## tetragonal Cs2I3BrF2 (space group I4mm, no. 107)
DFT-PBEsol results
electron effective mass m*: 0.36 mₑ

## monoclinic CsKTi2O12I2 (space group C2, no. 5)
optPBE-vdW results
electron effective mass m*: 0.84 mₑ

## monoclinic In2AlAs2Sb (space group Cm, no. 8)
hybrid DFT (HSE06) results
electron effective mass m*: 0.06 mₑ

## triclinic PtTeCl2 (space group P-1, no. 2)
r2SCAN+rVV10 results
electron effective mass m*: 0.57 mₑ

## tetragonal YCuOSe (space group P4/nmm, no. 129)
DFT (LDA) results
electron effective mass m*: 0.21 mₑ

## monoclinic InSbS3 (space group C2/m, no. 12), freestanding sheet, 2 layers
HSE06+D3 results
remark: doubtful: the result may have an error that comes from the set-up or the analysis
electron effective mass m*: 0.30 mₑ

## AgIn2PSe2 (space group I-4m2)
r2SCAN+SOC results
remark: doubtful: the gap is so narrow that the bands may be inverted
electron effective mass m*: 0.05 mₑ

## monoclinic Bi4TeSe5 (space group Cm, no. 8)
r2SCAN+rVV10 results
electron effective mass m*: 0.14 mₑ

## trigonal magnesium iodide (space group P3m1, no. 156), freestanding sheet, 1 layer
HSEsol results
electron effective mass m*: 0.37 mₑ

## epsilon-InSe (space group P-6m2), sheet, 3 layers
optB88-vdW results
electron effective mass m*: 0.14 mₑ

## rhombohedral Sn3SiS6 (space group R3, no. 146)
r2SCAN+rVV10 results
remark: doubtful: it relaxed to a cell whose proportions differ from the given one's by over 8%
electron effective mass m*: 0.69 mₑ

## orthorhombic CsBeF3 (space group P2_12_12_1, no. 19)
DFT (r2SCAN) results
electron effective mass m*: 0.53 mₑ

## Rb4GaI5 (space group I4)
DFT-PBEsol results
remark: doubtful
electron effective mass m*: 0.61 mₑ

## cubic NaCaP (space group F-43m, no. 216)
TASK results
electron effective mass m*: 0.68 mₑ

## CaMoO4 (space group P4/nbm)
SCAN+rVV10 results
electron effective mass m*: 1.65 mₑ

## trigonal Ba3Se2Po (space group P-3m1, no. 164)
hybrid DFT (HSE06) results
electron effective mass m*: 0.39 mₑ

## orthorhombic Mo2STe3 (space group Pmn2_1, no. 31)
r2SCAN+rVV10 results
electron effective mass m*: 0.61 mₑ

## tetragonal Y2O2BrI (space group P4mm, no. 99), freestanding sheet, 2 layers
r2SCAN+D3(BJ) results
electron effective mass m*: 2.56 mₑ

## In2Ga4Te5Se (space group Cm), sheet, 2 layers
HISS results
electron effective mass m*: 0.26 mₑ

## tetragonal silicon diselenide (space group P-4m2, no. 115), freestanding sheet, 2 layers
rVV10 results
electron effective mass m*: 0.20 mₑ

## SrPtWO6 (space group P312)
DFT (r2SCAN) results
remark: doubtful
electron effective mass m*: 2.53 mₑ

## monoclinic Pb2ZnO2Cl2 (space group C2/m, no. 12)
vdW-DF-cx results
electron effective mass m*: 0.44 mₑ

## monoclinic ZnCdHgS3 (space group Cc, no. 9)
DFT (LDA) results
electron effective mass m*: 0.07 mₑ

## monoclinic Mg2AgInSe4 (space group Cm, no. 8)
hybrid DFT (HSE06) results
electron effective mass m*: 0.16 mₑ